{"compound": "(112̄0) InAl₄P₃As₂ surface", "space_group": "R3m, no. 160", "system": "thickness t = 8.0 Å", "method": "DFT (PBE)", "mean distance to the nearest neighbour [Å]": 2.394, "distance between the film's outermost nuclei [Å]": 6.873, "shortest distance between two atoms [Å]": 2.335}
{"compound": "Li8Na4HgPb3", "space_group": "Pm-3m", "method": "r2SCAN meta-GGA", "calculated band gap [eV]": 0.00}
{"compound": "(001) orthorhombic Ta₃N₅ surface", "system": "thickness t = 5.1 Å", "method": "DFT (PBEsol)", "mean distance to the nearest neighbour [Å]": 1.929, "distance between the film's outermost nuclei [Å]": 4.091, "shortest distance between two atoms [Å]": 1.874}
{"compound": "(111) Co surface", "space_group": "Fm3̄m, no. 225", "system": "thickness t = 16.0 Å", "method": "SevenNet-l3i5 (machine-learned potential)", "surface energy [J/m2]": 1.82, "measured": "Co (Fm-3m): mean surface energy 2.282 J/m² (high temperature, near melting point)"}
{"compound": "(101̄0) wurtzite AlSb surface", "system": "thickness t = 11.3 Å", "method": "DFT (PBEsol)", "electron affinity [eV]": 3.91, "measured": "AlSb (zincblende, F-43m): electron affinity 3.65 eV"}
{"compound": "δ-WN", "space_group": "P-6m2", "system": "(11-20) surface, 5.7 Å film", "method": "DFT (PBEsol)", "remark": "doubtful", "density of states within about 0.2 eV of the Fermi level [states/eV per atom]": 0.337}
{"compound": "(010) Pd₇Se₂ surface", "space_group": "P2₁/c, no. 14", "system": "thickness t = 5.3 Å", "method": "DFT-LDA", "density of states within about 0.2 eV of the Fermi level [states/eV per atom]": 0.886}
{"compound": "(112̄0) Ge₂SiC surface", "space_group": "P3m1, no. 156", "system": "thickness t = 5.3 Å", "method": "DFT-LDA", "work function [eV]": 5.10}
{"compound": "CoAgCuPd", "space_group": "P3m1, no. 156", "method": "MACE-MPA-0 (machine-learned potential)", "energy of formation [eV/atom]": 0.25}
{"compound": "ordered Sb₀.₅As₁.₅In", "space_group": "P6̄m2, no. 187", "system": "neutral antisite In on the Sb sublattice (In_Sb), cell size N_atoms = 24", "method": "WC", "density of states within about 0.4 eV of the Fermi level [states/eV per atom]": 0.382}
{"compound": "(010) HfSn₃O₈ surface", "space_group": "Cmmm, no. 65", "system": "thickness t = 3.4 Å", "method": "r2SCAN meta-GGA", "remark": "doubtful: it includes the strain energy of another functional's geometry", "surface energy [J/m2]": 2.01}
{"compound": "CdSn5O6", "space_group": "Pmm2", "system": "sheet, 1 layer", "method": "rVV10", "energy of formation [eV/atom]": -1.22}